With r2SCAN, we obtain for tetragonal LaPdPtIn2 (P4/nmm) a spectral width of the indefinite-permittivity range of 0.00 eV and an average imaginary part of the interband relative permittivity (800–2500 nm) of 38.